Calculated properties

| crystal | case | functional | remark | iodine–silicon bond distance to the surface [angstrom] | z coordinate relative to the highest non-hydrogen atom of the slab without adsorbate [angstrom] |
|---|---|---|---|---|---|
| bare Si(100) p(2×2) surface with tilted dimers | I atom (bonded to Si of the surface; one of 2 alike) of reacted SiI4 (split into I2Si (on Si) and 2 × I (on Si)), coverage 0.85 per nm² | r²SCAN+rVV10 | other products may be lower | 2.51 | 1.9 |